{"compound": "adsorbed Al(CH3)2Cl on Al3Sc(111) (mixed Al/Sc termination, CH3 precoverage 8.6 nm⁻²)", "system": "surface cell area 1.16 nm²", "method": "rev-vdW-DF2", "d_Al–C of the adsorbed species [angstrom]": 1.96, "d_Al–Cl of the adsorbed species [angstrom]": 2.17}